## Cu₃Li₂NaCl₆ (P31m)
GGA-PBE results
compression modulus: 32 GPa

## AlGaIn₂Se₃S₃ (P1)
PET-OMat-S (machine-learned potential) results
compression modulus: 63 GPa

## Al₂Hf₆CN (C2/m)
PET-MAD-S 1.6 (machine-learned potential) results
compression modulus: 130 GPa

## L10 PdNi
GGA-PBEsol results
compression modulus: 210 GPa

## Al₄GaIn₂PAs₆ (Cm)
MACE-MPA-0 (machine-learned potential) results
compression modulus: 71 GPa

## Ti₄TaC₅ (R3̄m)
GFN1-xTB (tight binding) results
compression modulus: 266 GPa

## InAlGaP₂As (Cm)
MACE-MPA-0 (machine-learned potential) results
compression modulus: 73 GPa

## PbTiBa₂O₆ (P4mm)
GGA-PBE results
compression modulus: 103 GPa